Computed values

| Formula | Case | Functional | Result |
|---|---|---|---|
| pre-reaction complex of the gas-phase ligand exchange Al(CH3)2Cl + AlH(CH3)2 → AlH(CH3)Cl + Al(CH3)3 | multiplicity = 1 | ωB97X-D3(BJ) | Al-C distance (bond that the reaction forms) 4.04 Å; Al-C Mayer bond order (bond that the reaction forms) 0.00 |
| transition state of the gas-phase reaction Al(CH3CH(CH3)O)(CH3)2 + Si(OH)(OSiH3)3 → Al(OSi(OSiH3)3)(CH3CH(CH3)O)(CH3) + CH4 | singlet path; second reactant: a molecular model of a lone silanol; surface modeled: silica | ωB97X-D3(BJ) | Al-C distance (breaking bond) 2.10 Å; Al-C Mayer bond order (breaking bond) 0.75; H-O distance (breaking bond) 1.16 Å; H-O Mayer bond order (breaking bond) 0.45; Al-O distance (forming bond) 1.87 Å; Al-O Mayer bond order (forming bond) 0.64 |